Computed values

Crystal & Case & Functional & Remark & I$_{IR}$ per cell (E ⊥ surface) [km/mol] \\
\hline
bare Si(001)-2×1 & band of the antisymmetric deformation of SnH3 bonded to Si (2 modes per cell) at the reacting site after the step SnH4(g) → SnH3* + H* (at the two atoms of one dimer (bare Si and bare Si)), 2.4 nm² cell & rev-vdW-DF2 & not checked against measurements; the product may have lower forms & 8.1 \\
α-cristobalite SiO$_2$(101) with a single-silanol density of 4.9 nm⁻² & band of the Si-O stretch of OH bonded to Si (mixed with the motion of the slab's own bonds; bend of OH bonded to Si; 3 modes per cell) at the reacting site after the step Hf-O-H* + HfCl4 → Hf-O-HfCl3* + HCl (earlier: HfCl4 binds at O-H and loses Cl as HCl, then H2O replaces the grafted group's Cl with OH, releasing HCl (three times)), 1.6 nm² cell & rev-vdW-DF2 & not checked against measurements; the product may have lower forms & 26 \\